DFT results

Task: estimate the r2SCAN+D3(BJ) result for ZnAsS3 (C2/m) (+0.5% biaxial strain in the (001) plane).
Answer: volume per atom 21 Å³ per atom

Q: What does TASK give for L21 TiCo₂Al ((001) plane strained biaxially by +2.4%) (remark: doubtful)?
A: The magnetic moment per atom is 0.3 μB per atom.
Experiment gives unstrained TiCo2Al (Fm-3m) a saturation moment per atom of 0.177 μB (at 4.2 or 5 K).

Task: estimate the r2SCAN0 result for Al₂NP (Pmn2₁, no. 31) ((001) plane strained biaxially by -1.5%).
Answer: calculated smallest direct gap 2.048 eV

Task: estimate the DFT-LDA result for CaCd₂ZnSe₄ (R3m, no. 160).
Answer: E_f -0.8 eV atom⁻¹

Q: What does OFR2 give for Cu₂SbTe (Amm2, no. 38)?
A: The E_f is 0.0 eV atom⁻¹.

Task: estimate the rev-vdW-DF2 result for CdZnHg₂STe₃ (Amm2, no. 38) ((001) plane strained biaxially by -2.4%) (remark: without LO-TO splitting).
Answer: highest phonon wavenumber at q = 0 (without LO–TO splitting) 228 1/cm

Q: What does r2SCAN meta-GGA give for MnNi₇ (Fm-3m, no. 225) ((001) plane strained biaxially by -0.75%)?
A: The frequency of the lowest Γ-point optical mode (negative values denote imaginary frequencies) is 139.6 1/cm.

Task: estimate the HSE06 hybrid DFT result for NiAuTe (F-43m, no. 216).
Answer: volume per atom 19 Å³ per atom